## TiN (titanium nitride) (Fm-3m, No. 225), ordered alloy formed by replacing 1 out of every 8 N atoms with S, neutral Ti8N7S cell of symmetry Fm-3m
r²SCAN results
average lattice parameter a referred to the host unit cell: 4.337 angstrom

## GaAs (gallium arsenide) (F-43m, No. 216), ordered alloy formed by replacing 1 out of every 8 As atoms with Te, neutral Ga8As7Te cell of symmetry F-43m
r²SCAN results
average lattice parameter a referred to the host unit cell: 5.770 angstrom

## W (tungsten) (Im-3m, No. 229), ordered alloy formed by replacing 1 out of every 16 W atoms with La, neutral W15La cell of symmetry Pm-3m
RPBE results
average lattice parameter a referred to the host unit cell: 3.231 angstrom